Computed values

| compound | space group | method | theoretical E_gap [eV] |
|---|---|---|---|
| SnZnSe2 | P63mc | sX-LDA | 0.77 |